{"compound": "Ti₅Al₂C₄", "space_group": "R3̄m, No. 166", "method": "r2SCAN", "V/N [Å^3/atom]": 12.5}
{"compound": "Th₃Sn", "space_group": "Pm3̄m, No. 221", "system": "(100) surface plane", "method": "PBE", "surface energy γ [J/m²]": 1.09}